Simulation summary

HSE06 run on BaNaBO3 (space group C2/m), neutral sodium vacancy (V_{Na}) (site 2 of 2), 48-atom simulation cell (remark: doubtful: the run may have ended in a false, metastable or unconverged electronic or spin state) finished: theoretical widest gap near the Fermi level = 5.520 eV, theoretical gap between filled and empty levels = 0.000 eV
GAM run on AuKCl2 (space group C2/m), (100) surface plane, t_film = 8.1 Å finished: ionization potential = 6.5 eV
HSE06 run on CeNiB4 (space group I4/mmm) finished: density of states within about 0.4 eV of the Fermi level = 0.422 states/eV per atom
PBEsol run on Ag4Pd5 (space group I4/mmm), (100) surface plane, t_film = 4.2 Å finished: density of states within about 0.2 eV of the Fermi level = 1.265 states/eV per atom
r²SCAN+D3(BJ) run on ordered Ge1.5Si3.5C (space group P3m1), neutral oxygen interstitial defect (O_{i}), 36-atom simulation cell (remark: doubtful: the cells may differ in a second way, such as a distortion that only some of them made, so their differences needn't come from the stated change) finished: density of states within about 0.4 eV of the Fermi level = 0.083 states/eV per atom
r2SCAN run on Mo12VTa19 (space group I4mm) finished: lattice constant a = 6.427 Å, lattice constant c = 26.14 Å
PBEsol run on AlZnMg (space group P31m) finished: density of states within about 0.4 eV of the Fermi level = 0.337 states/eV per atom
HSE06 run on PbCa2Br6 (space group P-31m), (10-10) surface plane, t_film = 12.6 Å finished: theoretical smallest direct gap = 4.644 eV